Simulation summary

short-circuited TaC(111)/Pca2_1-HfO2(001)/TaC(111) heterostructure with each electrode terminated by its C plane, 8 cation planes thick, rock-salt TaC strained to fit the film, single domain, polarization counted from cubic fluorite / TASK on r2SCAN+rVV10 geometries (remark: not checked against measurements; an electrode reconstructed; an interface reacted) / normal component of the electric field within the film (negative if directed against the polarisation): 5.5 MV/cm
Si4O5N2 on Si(001), Si atom (bonded to 2 O at 1.62 to 1.67 Å and 1 N at 1.75 Å; 1.4 Å from the defect's centre; 3.4 Å into the amorphous Si4O5N2 from the interface) at an O vacancy (charge 0; 4.7 Å into the amorphous Si4O5N2 from the interface) in a stack / HSE06 ΔSCF (remark: atoms' shifts narrowly missed their lab check; one small model of the interface; the frozen core made Si's shifts 12% too large in test molecules; includes this model's interface dipole) / Si 2p XPS chemical shift from the mean binding energy inside the defect-free silicon: 2.85 eV
bare Al(111), band of the antisymmetric Al-N stretch of N bonded to two Al and two C (mixed with the skeletal bend at N bonded to two Al and two C; one mode per cell) at the reacting site before the step SiMe3* → SiMe2* + Me* (earlier: SiMe3(NMe2) dissociates at its bond to NMe2), 1.1 nm² cell / rev-vdW-DF2 (remark: such values missed their lab check in r2SCAN+rVV10) / harm. freq.: 408 1/cm
aqueous [Ce(C2H3O2)(OH)(H2O)5]²⁺ ion, dodecahedral, singlet, ligand bound by 2 carboxyl O; ligand, in any protonation state: acetate / ωB97M-V/SMD//B3LYP-D4 with 12 explicit outer waters / intrinsic atomic orbital charge summed over the explicit outer waters: 0.63 e
diamond-cubic germanium, (C_Ge + Sb_Ge) complex, at the measured lattice, charge +1, C3v symmetry / RPBE / average C–Ge bond length (3 bonds of the defect C, 64-site supercell, single k-point): 2.094 angstrom
bare Pd(111) substrate, ordered monolayer of the carboxylic acid C5H10O2 (R-COOH → RCOO* + ½ H2, R = butyl), 5.09 molecules per nm², 1 per cell / rev-vdW-DF2 (remark: not checked against measurements; r2SCAN+rVV10's magnetism here may be an artefact) / ΔE_rxn per molecule (vs uncoated surface + gas, negative if favourable): -0.54 eV / area-normalised energy of reaction between the uncoated substrate and the vapour (negative when exothermic): -2.8 eV/nm² / work function of the bare surface: 5.57 eV
bixbyite-phase In2O3(111) after hydroxylation, with 3.4 OH/nm² in bridging positions, surface In atom (bonded to 5 O, and to O of the adsorbate; 1.2 Å below the adsorbate-free surface's top heavy atom; In-O 2.09 to 2.48 Å, In-adsorbate O 2.12 Å) beside intact adsorbed HCOOH, coverage 0.56 per nm² / r2SCAN on r2SCAN+rVV10 geometries (remark: at best metastable, as a reacted form is lower) / ground-state Bader charge of In: 1.94 e / final-state partial charge on In from Bader analysis, including the charge of the core hole: 2.37 e
wurtzite AlN (space group P63mc), Li on Al's site next to Sc on Al's site, charge +1, spin 3/2, about Cs symmetry, nucleus: N with 3 Al at 1.91 to 1.94 Å and 1 Li at 2.11 Å, with the most spin / r2SCAN on HSE06 geometries (remark: in a test radical the isotropic part was over 25% off the all-electron value) / isotropic hyperfine parameter A_iso of ¹⁴N: 13.0 MHz / axial part b of the ¹⁴N hyperfine interaction (A∥ = a_iso + 2b): 10.5 MHz
polar orthorhombic Hf0.5Zr0.5O2 (space group Pca2_1) with 3.12% of the cations replaced by Al and 1.56% of the anions replaced by H, stress-free, one quasi-random Zr16Hf15AlO63H cell, single domain, axis 1 the long one and 3 along the polarization as counted from fluorite / DFT (PBEsol) (remark: not checked against measurements) / e33 piezoelectric coefficient: -1.58 C/m² / e31 piezoelectric coefficient: -1.58 C/m² / e32 piezoelectric coefficient: -1.60 C/m² / e15 piezoelectric coefficient: -0.25 C/m² / e24 piezoelectric coefficient: 0.73 C/m²
amorphous indium gallium oxide with an atomic In:Ga ratio of 3:1, nearest metal to an H on metal at an O vacancy holding one H (charge -1; with two electrons trapped on metals) / LAK ΔSCF on r2SCAN geometries (remark: not checked against measurements; a learned potential made the glass; most sites may ionize in a larger cell; some sites aren't minima in HSE06; some sites include a lasting rearrangement of the glass; most sites are probably less stable than at charge +1) / 1σ width of the Ga 2p core-level shift (CLS) distribution for the 7 sites where that species is Ga: 0.16 eV
a free-standing (111) film of 6 cation layers cut from monoclinic (P21/c) HfO2, bare, doped with 2 Gd for Hf and 1 O vacancy per 49 Å² cell, dopants in the middle layers / r2SCAN+rVV10 (remark: not checked against measurements) / layer-resolved mean bond-vector change on doping, cation layer 1 from either surface, face-averaged: 0.05 angstrom / layer-resolved mean bond-vector change on doping, cation layer 2 from either surface, face-averaged: 0.10 angstrom / layer-resolved mean bond-vector change on doping, cation layer 3 from either surface, face-averaged: 0.30 angstrom
In-Ga-Zn oxide (amorphous, 1:4:1 metal atomic ratio), O atom (neighbours Ga at 1.83 Å (which has 4 O), Ga at 1.87 Å (4 O), In at 2.21 Å (6 O)), defect-free, quenched sample 4, 1 eV broadening, energy scale calibrated to ZnO's measured peak / r2SCAN with a full core hole (remark: such values missed their lab check; a learned potential made the glass) / photon energy at which the O K-edge absorption cross section first reaches 0.25 Mb: 532.63 eV / O K-edge XAS centroid (528–548 eV): 538.55 eV / 1st peak energy in O K-XANES (of 3 peaks): 533.7 eV / energy of the 2nd of 3 peaks in the O K-edge XANES: 536.2 eV / O K-edge absorption peak energy (3rd of 3 peaks): 538.0 eV
gaseous LaCl3(OH2), name: aquatrichlorolanthanum / binary-encounter-Bethe (BEB) theory on G0W0 levels//ωB97X-D3(BJ) (remark: not checked against measurements) / maximum of the total ionization cross section σ_ion(E) for electron collisions: 18.5 Å² / electron energy at the ionization cross section maximum: 68 eV
zinc-blende GaAs (space group F-43m), interstitial W, net spin 3 μB at charge +3 and 2 μB at charge +2 / hybrid DFT (HSE06) / ε(3+/2+) − E_v: 0.02 eV / E_c − ε(3+/2+): 1.33 eV
inward migration of Cl at the Si-terminated t-MoSi2(112) surface, 1.2 Cl atoms/nm², from its most stable site on the surface to that up to 2.15 Å deep / BEEF-vdW on rescaled rev-vdW-DF2 geometries (remark: not checked against measurements; a lower route may have been missed; the saddle leads to a state with a displaced host atom) / overall ΔE‡ (no ZPE correction): 8.76 eV
In-Ga-Zn oxide (amorphous, 2:1:2 metal atomic ratio), Ga atom (with a share of the trapped electrons; neighbours O at 1.94, 1.96 and 1.97 Å; nearest metal Zn at 2.61 Å; 1.34 Å from the defect) at an O vacancy (charge 0; the missing O was bonded to 2 Ga and 1 Zn; nearest metals Ga at 1.3 Å, Zn at 1.9 Å, Ga at 2.7 Å, Zn at 2.8 Å and In at 3.4 Å) / DFT (r2SCAN) (remark: not checked against measurements; a learned potential made the glass; includes a lasting rearrangement of the glass; with the core hole its sign may differ) / Ga 1s BE shift (initial state only) vs. mean Ga BE of the defect-free film: 0.21 eV / initial-state gallium 1s core-electron binding energy minus that of the same atom without the defect: 0.07 eV
MgI2 bilayer with antiparallel layers shifting laterally from AbC AcB to AbC BaC stacking order, sites lettered from the bottom, anions in capitals / r2SCAN+rVV10 (remark: this method missed its lab check) / Frenkel–Kontorova width of a shear-type domain wall: 3.55 nm
aqueous cleavage of the Si-O bond of Si(NH2)3-OSiH3 (a cluster model of silicon oxynitride) by HO2⁻ (keeping its O-O bond), 3 further explicit waters, etchant at 1 mol/L, associative path / ωB97M-V/C-PCM//B3LYP-D4 (remark: this method missed its lab check; probably overstates the barrier, as another protonated group would leave first) / Gibbs free energy of activation ΔG‡ at 25 °C for the greatest climb from the reactants or any previously reached minimum: 71.2 kJ mol⁻¹ / log10 of the Eyring rate constant per bond (s⁻¹) at 25 °C and 1 M etchant: 0.3
hydroxylated monoclinic ZrO2(001), with 7.5 bridging OH per nm², surface O atom (bonded to 2 Zr, and to Si of the adsorbate; level with the adsorbate-free surface's top heavy atom) beside the adsorbed product of the step O-H* + SiMe3(NMe2) → O-SiMe3* + HNMe2, coverage 0.93 per nm² / PBEsol ΔSCF on r2SCAN+rVV10 geometries (remark: its lab check passed, but had no case like this; the product may have lower forms) / O 1s core ionization energy (relative to the vacuum level of the surface with no adsorbate, calibrated using one experimental peak): 535.58 eV / O 1s core-level shift with respect to the substrate line: 0.45 eV
unpassivated Si(111) surface in the 2×2 adatom–rest-atom structure, Cl atom (bonded to Si of the surface) of reacted SiH2Cl2 (split into ClH2Si (on Si) and Cl (on Si)), coverage 0.65 per nm² / r2SCAN ΔSCF on r2SCAN+rVV10 geometries (remark: its lab check passed, but had no case like this; the real surface's full reconstruction is left out; other products may be lower) / Cl 2p3/2 core ionization energy (relative to the vacuum level of the surface with no adsorbate, calibrated using one experimental peak): 203.76 eV
amorphous-phase Sc2O3, one H2 molecule, at one cell's bottleneck, in a ring of 4 Sc and 4 O atoms, centred 1.71 Å from the nearest atom of the undisturbed glass, closest contact H to O 1.76 Å, at the transition state / r2SCAN+rVV10 (remark: a learned potential made the glass; for the intact gas, which may also react with the glass) / net Bader charge on the molecule: -0.06 e / guest molecule bond length: 0.756 angstrom / displacement of the most displaced atom of the amorphous host: 0.41 angstrom / glass strain energy: 0.48 eV
orthorhombic Pbcn Hf0.5Zr0.5O2, clamped to the polar phase's (011) plane at +3% biaxial strain, in its own lowest orientation, one quasi-random Hf16Zr16O64 cell / DFT (r2SCAN) (remark: not checked against measurements) / energy referenced to the polar Pca21 film: 29.6 meV per formula unit
a-InGaZnO4 surface at a coverage of 6.9 OH/nm², band of the N-H stretch of hydrogen-bonded NH bonded to C and Si (one mode per cell) at the reacting site before the step O-SiH2(NHtBu)* + H2O → O-SiH2(OH)* + tBuNH2 (earlier: SiH2(NHtBu)2 binds at O-H and loses NHtBu as tBuNH2), 1.2 nm² cell / DFT (PBEsol) (remark: not checked against measurements; one small patch, and a learned potential made the glass) / surface-normal component of the infrared intensity per cell: 37 km/mol
gaseous dmp, name: 3-dimethylaminopropyl radical / binary-encounter-Bethe (BEB) theory on G0W0 levels//ωB97X-D3(BJ) (remark: not checked against measurements) / total electron impact ionisation cross-section at 70 eV: 17.3 Å² / total electron impact ionisation cross-section at 100 eV: 16.8 Å² / total electron impact ionisation cross-section at 200 eV: 13.2 Å² / total electron impact ionisation cross-section at 500 eV: 7.70 Å² / total electron impact ionisation cross-section at 1000 eV: 4.65 Å²
Al(CH3CH(CH2)CH3)2* + ZrI4* → Al(CH3CH(CH2)CH3)2I* + ZrI3* on Al-terminated D0_23 ZrAl3(110) / optB88-vdW//rev-vdW-DF2 (remark: the same calculation in rev-vdW-DF2 missed its lab check; close to its periodic image, so may depend on the cell's size) / activation barrier with respect to the separately adsorbed reactants: 0.52 eV
α-cristobalite SiO2(101) with a single-silanol density of 4.9 nm⁻², band of the bend of OH bonded to Si (mixed with the Si-O stretch of OH bonded to Si; motion of the slab's own bonds; the higher in wavenumber of 2 such; one mode per cell) at the reacting site before the step O-HfCl3* + Me2NNH2 → O-HfCl2(NHNMe2)* + HCl (earlier: HfCl4 binds at O-H and loses Cl as HCl), 1.6 nm² cell / rev-vdW-DF2 (remark: not checked against measurements) / surface-normal component of the infrared intensity per cell: 1.4 km/mol
HfN (hafnium nitride) (space group Fm-3m), vacancy-assisted Cd migration, on Hf's site, paired with a vacancy of Hf, rich limits set by the pure elements or spontaneous vacancies, ignoring other compounds / optB86b-vdW on r2SCAN geometries (remark: the same calculation in r2SCAN missed its lab check; diffusion in real samples may be far faster) / E_a for diffusion, equilibrium c_v, Hf-rich: 5.91 eV / E_a for diffusion, equilibrium c_v, N-rich: 4.25 eV
orthorhombic Hf0.5Zr0.5O2 between TiN(111) electrodes with 5.6 more O per nm², Ti atom (bonded to 1 O at 1.92 Å and 4 N at 2.00 to 2.29 Å; bonded to the added N; in the electrode's outer plane that the polarization points away from) at interstitial N (1.4 Å outside the electrode's outer plane that the polarization points away from) in a stack / DFT (r2SCAN) (remark: one small model of the interface; the oxide has a head-to-head domain wall; includes a wider rearrangement of the stack; atoms move off their sites) / ground-state Bader charge of Ti: 1.78 e
amorphous indium gallium oxide with an atomic In:Ga ratio of 1:2, O atom (bonded to 1 In and 2 Ga; 3.80 Å from the defect) at an O vacancy (charge 0; the missing O was bonded to 1 In and 2 Ga; nearest metals Ga at 1.5 Å, In at 1.5 Å, Ga at 2.5 Å, Ga at 3.3 Å and In at 3.4 Å) / DFT (r2SCAN) (remark: not checked against measurements; a learned potential made the glass; with the core hole its sign may differ) / O 1s BE shift (initial state only) vs. mean O BE of the defect-free film: 0.53 eV / initial-state oxygen 1s core-electron binding energy minus that of the same atom without the defect: -0.03 eV
cubic yttrium oxide (space group Ia-3), (Ca_Y + V_O) complex, charge 0, spin 1/2, on the Y site with 6 O at a mean 2.28 Å, about C1 symmetry, nucleus: Y with 5 O at 2.17 to 2.31 Å, 3.71 Å from the atom with the most spin / DD-PBE0 on HSE06 geometries / ∫(ρ↑ − ρ↓) dV over the atom's Voronoi cell: 0.131 electrons
Ga–O bond cleavage in GaCl2(H2O)-OGa(OH)2(H2O) (a cluster model of Ga2O3) by OH⁻ in aqueous solution, 3 further explicit waters, etchant at 1 mol/L, hydrolysis / B3LYP-D4/C-PCM (remark: this method missed its lab check; the metal has fewer neighbors than in many solids, so may react far more easily than its film; the metal may hold too few waters; ωB97M-V's barriers on metals are below measured ones; forms with a further bridge, which can be much lower, were left out) / rise in G at 25 °C evaluated between the same two points as the ωB97M-V barrier: 33.2 kJ mol⁻¹
single Co adatom on 1.5% biaxially tensile-strained Ir(111) / DFT (PBEsol) (remark: the same calculation in r2SCAN+rVV10 missed its lab check on metal adatoms) / ΔE_ads from the free atom (negative = exothermic): -4.787 eV